Simulation summary

ordered Al0.5Ga3.5C3 (space group Pm) | DFT-HSE06 | calculated E_g 1.3 eV
brookite (TiO2) | optB88-vdW | calculated E_g 2.3 eV [observed: band gap 3.2 eV (brookite)]